First-principles data

CoCu (11-20) surface [P-6m2], slab thickness = 6.1 Å by GGA-PBEsol => specific surface energy 2.31 J/m²